DFT results

Task: estimate the r2SCAN result for the (100) surface of NiAu [P4/nmm] (11.3 Å film).
Answer: DOS near EF (about ±0.2 eV) 0.632 states/eV per atom, spin polarisation in the vicinity of the Fermi level -49.51 % and largest local magnetic moment (spin contribution) 0.963 μ_B

Q: What does HSE06 give for the (101) surface of Th2Ge [I4/mcm] (9.3 Å film)?
A: The DOS near EF (about ±0.2 eV) is 0.778 states/eV per atom.